{"formula": "OH-terminated α-cristobalite SiO2(101) with 4.9 OH nm⁻² as single silanols", "case": "reaction O-H* + ZrBr4 → O-ZrBr3* + HBr (first ligand exchange), 1.63 nm² supercell", "xc": "transition-state theory on rev-vdW-DF2//r2SCAN+rVV10", "remark": "r2SCAN+rVV10 missed its lab check on barriers", "log10 of the rate of crossing the barrier in s⁻¹ (from the gas at 1 Torr, per free site, 100 °C)": 3.3, "log10 of the rate of crossing the barrier in s⁻¹ (from the gas at 1 Torr, per free site, 200 °C)": 2.4, "log10 of the rate of crossing the barrier in s⁻¹ (from the gas at 1 Torr, per free site, 300 °C)": 1.9, "log10 of the rate of crossing the barrier in s⁻¹ (from the gas at 1 Torr, per free site, 400 °C)": 1.6, "log10 of the rate constant of crossing the barrier in s⁻¹ (from the adsorbed state, 100 °C)": 5.1, "log10 of the rate constant of crossing the barrier in s⁻¹ (from the adsorbed state, 200 °C)": 6.7}